Calculated properties

Task: estimate the hybrid DFT (HSE06) result for BeMg₂ZnS₄ in C2.
Answer: E_mix (ref. BeZn₃S₄ and BeMg₃S₄, both I-42m) 0.487 meV atom⁻¹